Calculated properties

crystal & space group & functional & remark & result & experiment \\
\hline
tetragonal CaLaIr₄Be₄ & P4/mmm, No. 123 & r2SCAN+rVV10 & - & magnetic moment 0.0 μB per atom & - \\
rhombohedral Sr₃Hg₈Tl₃Te₂ & R3̄m, No. 166 & r2SCAN+rVV10 & - & spin polarisation of the current, negative for the minority spin 0.0 %; root-mean-square Fermi velocity 6.97 10⁵ m/s; resistivity times mean free path 26.9 10⁻¹⁶ Ω m²; resistivity times mean free path, along the best axis 18.1 10⁻¹⁶ Ω m²; highest plasma frequency of any direction 4.48 eV; difference between the highest and the lowest plasma frequency 3.83 eV & - \\
trigonal Th₂N₂S & P3̄m1, No. 164 & DFT-r2SCAN & - & electronic permittivity 7.06; lowest optical vibration at Γ 99 cm⁻¹; highest vibration at Γ, with the longitudinal shift 609 cm⁻¹; mean frequency of the polar vibrations 243 cm⁻¹ & - \\
tetragonal Mg₄ZnO₅ & I4/mmm, No. 139 & a calculation of effective masses (r2SCAN on HSE06's structure, without spin-orbit coupling) & - & hole mass in the lightest direction 0.58 mₑ; holes' distance to the next band at their edge 0.73 eV; electrons' least distance to the next band, among the states near their edge 2.36 eV; holes' least distance to the next band, among the states near their edge 0.59 eV & - \\
hexagonal BaMo₂N₄ & P6₃22, No. 182 & r2SCAN, from the optical spectrum & - & plasma energy of the free electrons 2.02 eV & - \\
orthorhombic ThTe₃ & Cmcm, No. 63 & r2SCAN+rVV10 & - & density 8.00 g/cm³; energy above competing phases 46 meV/atom; cohesive energy 4.56 eV/atom; states at Fermi level 0.30 per eV per atom & ThTe3 (monoclinic, P21/m): density = 7.4 g/cm³ (pycnometric) \\
rhombohedral Li₂CdMnF₆ & R3, No. 146 & r2SCAN+U & the magnetic order is undecided & magnetic moment 0.5 μB per atom & - \\
trigonal Cs₂GeV₂O₈ & P3̄, No. 147 & r2SCAN+rVV10 & - & volume 18 Å³ per atom & - \\